First-principles data

Task: estimate the r2SCAN+rVV10 result for a slab model of the orthorhombic Pca21 ZrO2 (111) surface (free-standing, 5 cation layers) (P ∥ c, 1 HCl(ads) per face, 46 Å² cell) (remark: not checked against measurements; includes the effect of the field from its faces' net charge; it may have no barrier to the lower form; only metastable).
Answer: excess stress per surface in the direction of the 7.17 Å cell edge (positive values tensile) 0.72 N/m and excess shear stress per face along the 7.17 Å cell edge (absolute value) 0.05 N/m